r²SCAN predicts that interstitial H in HfTaB4 in R3m has a H–host binding energy for a single guest atom of -0.60 eV, a volume change on inserting one H atom of 1.1 Å3 and a change in total cell magnetisation on addition of one hydrogen atom of 0.00 Bohr magnetons.
r²SCAN predicts that interstitial H in InAl4N5 in P21 has a H–host binding energy for a single guest atom of -2.52 eV, a volume change on inserting one H atom of 5.8 Å3 and a change in total cell magnetisation on addition of one hydrogen atom of 0.99 Bohr magnetons.
r²SCAN predicts that a H interstitial (Hᵢ) in TaOsIrZn in F-43m has a H–host binding energy for a single guest atom of -1.28 eV, a volume change on inserting one H atom of 4.0 Å3 and a change in total cell magnetisation on addition of one hydrogen atom of 0.00 Bohr magnetons.
r²SCAN gives a H interstitial (Hᵢ) in Au₃GaAl₈ in R3m a H–host binding energy for a single guest atom of -0.71 eV, a volume change on inserting one H atom of 5.1 Å3 and a change in total cell magnetisation on addition of one hydrogen atom of 0.00 Bohr magnetons.
r²SCAN predicts that a H interstitial (Hᵢ) in Lu₂NiGe₆ in C2/m (remark: in a cell of 18 atoms) has a H–host binding energy for a single guest atom of -0.53 eV and a volume change on inserting one H atom of 1.3 Å3.
r²SCAN+rVV10 gives a H interstitial (Hᵢ) in Li₂SnTe₃ in C2/m a H–host binding energy for a single guest atom of -0.28 eV, a volume change on inserting one H atom of 1.7 Å3 and a change in total cell magnetisation on addition of one hydrogen atom of 0.00 Bohr magnetons.
r²SCAN gives a H interstitial (Hᵢ) in Tb₂MgNi₂ in P4/mbm (remark: 4f moments left out) a H–host binding energy for a single guest atom of 0.57 eV, a volume change on inserting one H atom of -1.4 Å3 and a change in total cell magnetisation on addition of one hydrogen atom of 0.00 Bohr magnetons.
r²SCAN gives a H interstitial (Hᵢ) in Sc₄Ti₉C₁₁ in C2/m a H–host binding energy for a single guest atom of 1.38 eV, a volume change on inserting one H atom of -1.0 Å3 and a change in total cell magnetisation on addition of one hydrogen atom of -0.87 Bohr magnetons.
r²SCAN predicts that a H interstitial (Hᵢ) in Mn₂₀Co₅₉ in I-4 has a H–host binding energy for a single guest atom of 0.13 eV, a volume change on inserting one H atom of 1.6 Å3, a change in total cell magnetisation on addition of one hydrogen atom of -0.12 Bohr magnetons and a total moment difference M_tot(host) − M_tot(host + one H atom) of 0.12 Bohr magnetons.
r²SCAN gives interstitial H in Ti16Os16Ir16Ga15Ge in I-43m a H–host binding energy for a single guest atom of -1.24 eV, a volume change on inserting one H atom of 4.4 Å3 and a change in total cell magnetisation on addition of one hydrogen atom of 0.00 Bohr magnetons.
r²SCAN predicts that a H interstitial (Hᵢ) in scandium orthoaluminate perovskite in Pnma has a H–host binding energy for a single guest atom of -3.59 eV, a volume change on inserting one H atom of 3.0 Å3 and a change in total cell magnetisation on addition of one hydrogen atom of 1 Bohr magnetons.
r²SCAN predicts that a H interstitial (Hᵢ) in Li₃Ti₈N₁₂ in Cmmm has a H–host binding energy for a single guest atom of 1.62 eV, a volume change on inserting one H atom of 2.0 Å3 and a change in total cell magnetisation on addition of one hydrogen atom of 0.00 Bohr magnetons.
r²SCAN gives a H interstitial (Hᵢ) in La₃GdNi₄ in P3m1 a H–host binding energy for a single guest atom of 0.98 eV, a volume change on inserting one H atom of 1.5 Å3 and a change in total cell magnetisation on addition of one hydrogen atom of 0.46 Bohr magnetons.
r²SCAN predicts that a H interstitial (Hᵢ) in SrCo₂Al₉ in P6/mmm has a H–host binding energy for a single guest atom of -0.15 eV, a volume change on inserting one H atom of 2.9 Å3 and a change in total cell magnetisation on addition of one hydrogen atom of 0.00 Bohr magnetons.
r²SCAN gives a H interstitial (Hᵢ) in B2 NiGa a H–host binding energy for a single guest atom of -1.04 eV, a volume change on inserting one H atom of 4.0 Å3 and a change in total cell magnetisation on addition of one hydrogen atom of 0.00 Bohr magnetons.
BEEF-vdW predicts that interstitial H in V2Re in I4/mmm (remark: in a cell of 12 atoms) has a H–host binding energy for a single guest atom of -0.16 eV and a volume change on inserting one H atom of 2.6 Å3.